## atomic Ti incorporated interstitially in silicon-rich a-SiN:H ([H] = 13 at.%), ensemble mean over amorphous models, lowest-energy site in each
PBEsol on r²SCAN geometries results
remark: not checked against measurements; the glass is a bond-switching model; this method may prefer other sites
charge-state transition level (2+/+) referenced to the VBM: 0.27 eV

## zinc-blende gallium monophosphide, Cu atom occupying a Ga lattice site, net magnetization 2 μB (q = 0), 1 μB (q = -1)
HISS results
remark: this method missed its lab check
charge-state transition level (0/-) referenced to the VBM: 0.38 eV
charge-state transition level (0/-) under the CBM: 2.16 eV
expt.: GaP (F-43m): defect level above the valence band = 540 meV (for Cu, deep acceptor, Cu3+ (d8)); GaP (zincblende, F-43m): defect level above the valence band = 0.39 eV (for Cu, deep acceptor)

## ordered In0.25Al0.75As in P-43m, no. 215, P atom occupying an Al lattice site, atomically ordered alloy
r²SCAN with HSE06 band edges results
charge-state transition level (2+/+) referenced to the VBM: 0.73 eV
charge-state transition level (2+/+) under the CBM: 1.42 eV
charge-state transition level (+/0) referenced to the VBM: 1.11 eV
charge-state transition level (+/0) under the CBM: 1.04 eV
charge-state transition level (0/-) referenced to the VBM: 1.73 eV
charge-state transition level (0/-) under the CBM: 0.42 eV

## rutile titanium(IV) oxide, Re atom occupying a Ti lattice site, net magnetization 0 μB (q = +3), 1 μB (q = +2)
HSE06 hybrid DFT results
remark: depends on the cell's size
charge-state transition level (3+/2+) referenced to the VBM: 1.90 eV
charge-state transition level (3+/2+) under the CBM: 1.52 eV

## ordered In0.5Al0.5P in P-4m2, no. 115, Sb atom occupying an In lattice site
HSE06 hybrid DFT results
charge-state transition level (2+/+) referenced to the VBM: 0.99 eV
charge-state transition level (2+/+) under the CBM: 1.27 eV
charge-state transition level (+/0) referenced to the VBM: 1.36 eV
charge-state transition level (+/0) under the CBM: 0.91 eV
charge-state transition level (0/-) referenced to the VBM: 2.11 eV
charge-state transition level (0/-) under the CBM: 0.15 eV

## w-indium mononitride, Re atom occupying an In lattice site
r²SCAN with HSE06 band edges + a hydrogenic model with r²SCAN's band mass results
remark: an unsure finite-size correction; spin-orbit coupling matters here, and is left out; less sure for a partly filled d or f shell; this method missed its lab check
charge-state transition level (+/0) referenced to the VBM: 0.67 eV
charge-state transition level (+/0) under the CBM: 0.01 eV

## Re substituting for Sn in free-standing monolayer 1T-SnS2
rev-vdW-DF2 results
remark: such values missed their lab check
charge-state transition level (2+/+) referenced to the VBM: -0.40 eV
charge-state transition level (2+/+) under the CBM: 1.88 eV
absolute (+2/+1) transition level (vacuum level = 0): -7.35 eV
charge-state transition level (+/0) referenced to the VBM: 0.35 eV
charge-state transition level (+/0) under the CBM: 1.13 eV
absolute (+1/0) transition level (vacuum level = 0): -6.60 eV

## Zn on S's site in free-standing monolayer 2H-WS2
r²SCAN+rVV10 results
remark: such values missed their lab check
charge-state transition level (+/0) referenced to the VBM: 0.27 eV
charge-state transition level (+/0) under the CBM: 1.71 eV
absolute (+1/0) transition level (vacuum level = 0): -5.69 eV
charge-state transition level (0/-) referenced to the VBM: 1.57 eV
charge-state transition level (0/-) under the CBM: 0.40 eV
absolute (0/-1) transition level (vacuum level = 0): -4.38 eV

## cubic La2O3 in Ia-3, Si on O's site
HSE06 hybrid DFT results
remark: r2SCAN misplaces the host's 4f levels; the host's gap may be too narrow
charge-state transition level (0/2-) referenced to the VBM: 4.38 eV
charge-state transition level (0/2-) under the CBM: 0.57 eV

## BiSbTe3 in P2/m, no. 10, Hf atom occupying a Sb lattice site, atomically ordered alloy
HSE06 + a hydrogenic model with r²SCAN's band mass results
remark: an unsure finite-size correction; spin-orbit coupling matters here, and is left out; less sure for a partly filled d or f shell; this method missed its lab check
charge-state transition level (+/0) referenced to the VBM: 0.63 eV
charge-state transition level (+/0) under the CBM: 0.00 eV

## zinc-blende indium monoantimonide in F-43m, no. 216, Br atom occupying a Sb lattice site
HSE06 + a hydrogenic model with r²SCAN's band mass results
remark: an unsure finite-size correction; spin-orbit coupling matters here, and is left out; this method missed its lab check
charge-state transition level (2+/+) referenced to the VBM: 0.36 eV
charge-state transition level (2+/+) under the CBM: 0.00 eV
charge-state transition level (+/0) referenced to the VBM: 0.36 eV
charge-state transition level (+/0) under the CBM: 0.00 eV

## extra Ni atom in fluorosilicate glass (SiOF) with 7% F, ensemble mean over amorphous models, lowest-energy site in each
DD-PBE0 on r²SCAN geometries results
remark: not checked against measurements; the glass is a bond-switching model
charge-state transition level (2+/+) referenced to the VBM: 4.72 eV
charge-state transition level (+/-) referenced to the VBM: 7.53 eV

## Al-adatom defect on free-standing monolayer SnS in the puckered phase
dielectric-dependent range-separated hybrid r²SCAN results
remark: one charge is never the lowest in HSE06 (negative U); such values missed their lab check
charge-state transition level (+/0) referenced to the VBM: 2.00 eV
charge-state transition level (+/0) under the CBM: 1.08 eV
absolute (+1/0) transition level (vacuum level = 0): -3.67 eV
charge-state transition level (0/-) referenced to the VBM: 2.06 eV
charge-state transition level (0/-) under the CBM: 1.02 eV
absolute (0/-1) transition level (vacuum level = 0): -3.61 eV

## ordered Hf0.5Zr0.5O2 in Pc, no. 7, W atom occupying a Hf lattice site paired with an Al atom occupying a Zr lattice site, ordered alloy, lowest-energy configuration for each charge state
r2SCAN meta-GGA results
remark: its two charges lie on unlike sites or axes; not checked against measurements
charge-state transition level (0/-) referenced to the VBM: 3.09 eV
pressure derivative of the (0/-1) level position above the valence-band maximum: 22 meV/GPa
pressure dependence of the (0/-1) level depth below EC, d(EC − ET)/dP: -9 meV/GPa

## single Ge interstitial in amorphous SiOₓ, x = 1.5, ensemble mean over amorphous models, lowest-energy site in each
PBEsol on r²SCAN geometries results
remark: not checked against measurements; the glass is a bond-switching model; charge or spin leaves the guest in some cells; inside a band
charge-state transition level (2+/+) referenced to the VBM: -0.38 eV

## zircon-type ZrSiO4, Pd atom occupying a Zr lattice site
G0W0@r²SCAN + r²SCAN relaxation energies results
remark: less sure for a partly filled d or f shell; the host's gap may be too narrow; not converged with the cell's size; not checked against measurements
charge-state transition level (0/-) referenced to the VBM: 2.10 eV

## 4H-SiC in P63mc, Ti on Si's site next to a vacancy of C, in its lowest form at each charge
r2SCAN meta-GGA results
remark: not checked against measurements
charge-state transition level (2+/+) referenced to the VBM: 0.48 eV
pressure derivative of the (+2/+1) level position above the valence-band maximum: -4 meV/GPa
pressure dependence of the (+2/+1) level depth below EC, d(EC − ET)/dP: 6 meV/GPa

## PbZrO3 (lead(II) zirconate) in Pbam, no. 55, Ru atom occupying a Zr lattice site
HSE06 hybrid DFT results
remark: less sure for a partly filled d or f shell; a charge may not be stable; the host's gap is unsure
charge-state transition level (3+/2+) referenced to the VBM: 0.05 eV
charge-state transition level (3+/2+) under the CBM: 3.87 eV
charge-state transition level (2+/+) referenced to the VBM: 0.28 eV
charge-state transition level (2+/+) under the CBM: 3.64 eV

## wurtzite gallium mononitride, Ga vacancy paired with a S atom occupying a N lattice site, net magnetization 2 μB (q = 0), 1 μB (q = -1)
HISS results
remark: this method missed its lab check
charge-state transition level (0/-) referenced to the VBM: 1.95 eV
charge-state transition level (0/-) under the CBM: 2.10 eV

## Al7BN8 in Cm, no. 8, Si atom occupying a N lattice site, ordered alloy, lattice site 2a, coordination shell B ×1, Al ×3 at avg. 1.83 Å
HSE06 hybrid DFT results
remark: a charge may not be stable; the host's gap may be too narrow; not checked against measurements
charge-state transition level (4+/3+) referenced to the VBM: 2.06 eV
charge-state transition level (4+/3+) under the CBM: 2.98 eV

## cubic BAs in F-43m, Cu on B's site, in its lowest form at each charge
DD-r²SCAN results
remark: the spin is unsure; not checked against measurements
charge-state transition level (0/-) referenced to the VBM: 0.46 eV
pressure derivative of the (0/-1) level position above the valence-band maximum: 0 meV/GPa
pressure dependence of the (0/-1) level depth below EC, d(EC − ET)/dP: -6 meV/GPa

## diamond-cubic germanium, B–vacancy pair, net magnetization 1 μB (q = -2), 0 μB (q = -3)
HSE06 hybrid DFT results
remark: the pair isn't bound at some charges; less sure for a partly filled level; depends on the cell's size
charge-state transition level (2-/3-) referenced to the VBM: 0.61 eV
charge-state transition level (2-/3-) under the CBM: 0.19 eV

## ordered Mg0.5Zn0.5O in Pmc21, no. 26, Bi atom occupying a Mg lattice site, atomically ordered alloy
DD-RSH-CAM + a hydrogenic model with r²SCAN's band mass results
remark: spin-orbit coupling matters here, and is left out; the host's gap may be too wide
charge-state transition level (+/0) referenced to the VBM: 5.65 eV
charge-state transition level (+/0) under the CBM: 0.08 eV

## zinc-blende gallium monoarsenide, Mo atom occupying a Ga lattice site, ground-state configuration in each charge state
r2SCAN meta-GGA results
remark: the spin is unsure
charge-state transition level (+/0) referenced to the VBM: 0.69 eV
pressure derivative of the (+1/0) level position above the valence-band maximum: -15 meV/GPa
pressure dependence of the (+1/0) level depth below EC, d(EC − ET)/dP: 125 meV/GPa

## rhombohedral lanthanum aluminium oxide, Sr atom occupying a La lattice site, net magnetization 2 μB (q = +1), 1 μB (q = 0)
HSE06 hybrid DFT results
charge-state transition level (+/0) referenced to the VBM: 0.12 eV
charge-state transition level (+/0) under the CBM: 5.35 eV

## monoclinic gallium sesquioxide, O vacancy paired with a Sn atom occupying a Ga lattice site, mean bond lengths 1.84 Å to the 4 O neighbours of the Ga site and 1.91 Å to the 3 Ga neighbours of the O site, net magnetization 1 μB at charge +2 and 0 μB at charge +1, metastable configuration of charge +2
HISS results
remark: one charge is never the lowest (negative U); the pair isn't bound at some charges; this method missed its lab check
charge-state transition level (2+/+) referenced to the VBM: 1.78 eV
charge-state transition level (2+/+) under the CBM: 3.61 eV

## CuAu-ordered Ga0.5Al0.5As in P-4m2, no. 115, K atom occupying an Al lattice site, atomically ordered alloy
DD-RSH-CAM results
charge-state transition level (-/2-) referenced to the VBM: 1.06 eV
charge-state transition level (-/2-) under the CBM: 0.95 eV

## ordered Mg0.75Cd0.25Te in P-43m, no. 215, B atom occupying a Te lattice site, atomically ordered alloy
HSE06 hybrid DFT results
remark: spin-orbit coupling matters here, and is left out; a lower state may be missing; a charge may not be stable; an unsure finite-size correction; the host's gap may be too narrow
charge-state transition level (5+/4+) referenced to the VBM: 0.01 eV
charge-state transition level (5+/4+) under the CBM: 2.74 eV

## ordered Sc0.125Al0.875N in Cm, no. 8, Bi atom occupying an Al lattice site, ordered compound, not a random alloy, Wyckoff site 2a, 4 × N at d_avg = 1.91 Å
DD-RSH-CAM results
remark: spin-orbit coupling matters here, and is left out; a charge may not be stable
charge-state transition level (0/-) referenced to the VBM: 4.80 eV
charge-state transition level (0/-) under the CBM: 1.21 eV
charge-state transition level (-/2-) referenced to the VBM: 4.98 eV
charge-state transition level (-/2-) under the CBM: 1.03 eV
charge-state transition level (2-/4-) referenced to the VBM: 5.96 eV
charge-state transition level (2-/4-) under the CBM: 0.05 eV

## ordered AlSb0.125As0.875 in F-43m, no. 216, Cl atom occupying a Sb lattice site, atomically ordered alloy
r²SCAN with HSE06 band edges results
remark: a charge may not be stable
charge-state transition level (2+/+) referenced to the VBM: 1.26 eV
charge-state transition level (2+/+) under the CBM: 0.40 eV
charge-state transition level (+/0) referenced to the VBM: 1.42 eV
charge-state transition level (+/0) under the CBM: 0.23 eV

## As2Se3 in C2/m, Ca on As's site, on the 4i site with 6 Se neighbours at a mean 2.68 Å
r²SCAN+rVV10 with HSE06 band edges + a hydrogenic model with r²SCAN's band mass results
remark: this method missed its lab check
charge-state transition level (0/-) referenced to the VBM: 0.00 eV
charge-state transition level (0/-) under the CBM: 1.06 eV

## Ni_i in amorphous Y2O3, ensemble mean over amorphous models, lowest-energy site in each
HSE06 on r²SCAN geometries results
remark: not checked against measurements; a learned potential made the glass; an electronic state is unsure
charge-state transition level (+/0) referenced to the VBM: 3.63 eV